Simulation summary

1. Ta2O5 (001) in C2/m, 6.9 Å film: LDA surface energy σ 0.80 J/m2
2. BiTeCl in P6_3mc, freestanding sheet, 3 layers: r2SCAN+D3(BJ) directionally averaged hole effective mass (harmonic mean) 1.573 m_e
3. BiSbAsPO10 in P1: PBE (remark: doubtful) conduction-band effective mass 0.85 m_e
4. WMoS3Se in P3m1, neutral Se vacancy (V_Se) (next to 3 W), 36-atom cell, from the pure elements: PBE+D3(BJ) ΔE_f 2.69 eV
5. InAu3 (001) in Pmmn, 10.2 Å film: LDA surface energy σ 0.87 J/m2
6. NaBaP in P-62m, (10-10) surface, 20.4 Å film: PBE valence band maximum below the vacuum level 2.31 eV
7. KMnS2 in C2/c: SevenNet-0 (machine-learned potential) enthalpy of formation -0.88 eV atom⁻¹
8. ordered Mg0.25Zn0.75O in Pmm2: PBEsol a-axis length 3.236 angstrom, unit cell dimension b 6.451 angstrom, c 4.540 angstrom
9. SnSiTe in P4/nmm: r2SCAN+rVV10 average DOS within approximately ±0.2 eV of the Fermi level 0.423 states/eV per atom
10. Sb2Ge3O9, Si-on-Ge substitution (Si_Ge) in a sheet, 1 in 6: PBEsol valence band maximum below the vacuum level 6.42 eV
11. Al3GaMg2O8 in R-3m: SevenNet-0 (machine-learned potential) isotropic shear modulus μ (Hill approximation) 83.00 GPa, polycrystalline Young's modulus (Hill) 215.0 GPa, single-crystal elastic constant C11 311.9 GPa, single-crystal elastic constant C12 115.6 GPa, single-crystal elastic constant C13 95.96 GPa, single-crystal elastic constant C33 336.8 GPa
12. Ba2ScTaO6 in P4/mmm, neutral Ba vacancy, 30-atom cell: PBEsol mean radial shift ⟨Δr⟩ of the defect's first neighbours (negative if inward) 0.076 angstrom, largest host-atom relaxation distance 0.122 angstrom